Simulation summary

According to ωB97X-D3(BJ), gaseous Pd(MeCp)(allyl) (name: (allyl)(methylcyclopentadienyl)palladium) has a shortest Pd-C distance (center to ligand) of 2.076 Å, a longest Pd-C distance (center to ligand) of 2.418 Å and a MeCp-Pd-allyl angle of 175 degrees.